First-principles data

## InGaN2 (R3m), +2.25% biaxial strain in the (0001) plane, other dimensions held
GFN1-xTB (tight binding) results
strain energy: 9.021 meV per atom
half-trace of the in-plane stress tensor (compression negative): 4.045 GPa

## ZrMo3N4 (P-6m2), P3m1 ordering, 6% unlike pairs
AM05 results
electronic density of states near the Fermi level (within about 0.4 eV): 0.434 states/eV per atom

## PdNiSi4 (R-3m)
GGA-PBE results
volume: 15.0 Å³ per atom

## LiCaAlP2 (Pmmm), ε_biax = -2.25% in the (001) plane
GGA-PBE results
remark: doubtful
strain energy: 0.884 meV per atom

## Rb2FBr (P4/mbm), +1% axial strain in the [100] direction
MACE-MPA-0 (machine-learned potential) results
volume: 32.8 Å³ per atom

## Sn5Ge3 (P-43m)
SevenNet-0 (machine-learned potential) results
G_VRH: 11.57 GPa
VRH Young's modulus: 31.70 GPa
second-order elastic constant C11: 55.08 GPa
second-order elastic constant C12: 33.61 GPa
second-order elastic constant C44: 12.16 GPa
isotropic Poisson ratio (VRH): 0.370

## LuScTa2O8 (P2), ε_biax = -1.6% in the (001) plane
GGA-PBE results
strain energy: 5.983 meV per atom
half-trace of the in-plane stress tensor (compression negative): -4.679 GPa

## Sb2Cl3Br3 (Pm)
PBE+D3(BJ) results
remark: doubtful
orientationally averaged effective hole mass (harmonic average): 2.021 m0